Computed values

r2SCAN meta-GGA predicts that Sc5Ga (Cmmm, No. 65) has a nearest neighbours (Sc–Sc) of 3.09 Å and a nearest neighbours (Sc–Ga) of 3.10 Å.